DFT results

free-standing (110) slab of tetragonal (P42/nmc) Hf0.5Zr0.5O2 with 6 cation layers, Miller indices referred to a 3.6 × 3.6 × 5.2 Å cell, alternating Hf and Zr planes, 2 NH3 adsorbed per 26 Å² cell on each surface
functional: r2SCAN+rVV10
remark: not checked against measurements; it may have no barrier to the lower form; only metastable
surface energy (mean of both faces, relative to the crystal and free NH3 at 0 K): 0.95 J/m2
energy relative to the bulk monoclinic (P21/c) phase and free NH3 at 0 K: 354.7 meV per cation
energy change from the bare film (per NH3 taken up, negative if favorable): -1.015 eV
energy above the lowest structure found for this film: 148 meV per cation

free-standing ZrO2 slab (parent phase: polar orthorhombic Pca21, orientation: (110), cation layers: 10), polar axis along c, clean surfaces
functional: LDA on r2SCAN+rVV10 geometries
remark: not checked against measurements
surface energy (mean of both faces): 1.72 J/m2
energy relative to the bulk monoclinic (P21/c) phase: 439.9 meV per cation
energy of the crystal that it was cut from relative to the bulk monoclinic (P21/c) phase: 40.1 meV per cation
magnitude of the difference between its faces' vacuum levels: 0.01 eV

free-standing HfO2 slab (parent phase: polar orthorhombic Pca21, orientation: (011), cation layers: 8), biaxially strained by -3%, positive and negative faces capped with OH⁻ and H⁺ respectively, 1 of each per 35 Å² cell, polar axis [001]
functional: HSE06 on r2SCAN+rVV10 geometries
remark: not checked against measurements; it may have no barrier to the lower form; only metastable
surface energy (mean of both faces, relative to the equally strained crystal and free H2O at 0 K): 1.08 J/m2
energy relative to the bulk monoclinic (P21/c) phase without strain and free H2O at 0 K: 449.2 meV per cation
energy change from the bare film (per pair of charges put on the faces, taking up H2O, negative if favorable): -4.215 eV